Cd3Zn3Se3TeS2 (Cm, no. 8); Stillinger-Weber (force field); K0 66 GPa
ordered NaBr0.75Cl0.25 (Pm-3m, no. 221); MACE-MPA-0 (machine-learned potential); K0 20 GPa
ordered Cd2P3I0.5Cl0.5 (C2, no. 5); DFT-PBEsol; K0 50 GPa
InMo (Pm-3m); DFT-r2SCAN; K0 161 GPa
ordered NiGe0.5Si0.5 (P21/m, no. 11); MACE-MPA-0 (machine-learned potential); K0 150 GPa
Ti4C3N (Pm-3m, no. 221); GFN1-xTB (tight binding); K0 266 GPa
MgSiO3 (C2/m); rigid-ion Morse (force field); K0 145 GPa [measured: MgSiO3 (perovskite, Pnma): bulk modulus = 258 GPa (powder, static compression XRD)]
AgPt (P4/mmm, no. 123); DFT-PBE; K0 146 GPa
CoNi2Sn2S2 (C2/m, no. 12); SevenNet-l3i5 (machine-learned potential); K0 72 GPa
ordered SnPbS0.5SeTe0.5 (Pmmm, no. 47); DFT (LDA); K0 58 GPa
ScInGa2O6 (R3); SevenNet-l3i5 (machine-learned potential); K0 160 GPa
Y3TlZnAsP3 (R3m, no. 160); PET-OMat-S (machine-learned potential); K0 40 GPa
WMo2Si6 (C222); PET-MAD-S 1.6 (machine-learned potential); K0 187 GPa
Na2Ta2S5O (I4/mmm, no. 139); SevenNet-l3i5 (machine-learned potential); K0 100 GPa
ordered Hf0.25Zr0.25Ti0.5Si2 (Cm, no. 8); SevenNet-0 (machine-learned potential); K0 130 GPa
Pb3Sn3S3TeSe2 (Cm, no. 8); DFT-PBEsol; K0 51 GPa